First-principles data

According to HSE06 hybrid DFT, SrRuP [P4/nmm] has a c<sub>33</sub> of 41.45 GPa, a c<sub>44</sub> of 13.63 GPa, a ν (Hill average) of 0.210, an aggregate compressional wave velocity V<sub>P</sub> of 4.247 km s⁻¹, a v<sub>t</sub> (polycrystal) of 2.574 km s⁻¹ and a Debye temperature (elastic) of 292.4 K.
According to r2SCAN meta-GGA, Lu<sub>2</sub>Si<sub>2</sub>O<sub>7</sub> [#12] (-1.5% (100) biaxial strain) has a strain energy per atom of 3.940 meV/atom and an average of the two in-plane principal stresses (tension taken as positive) of -3.362 GPa.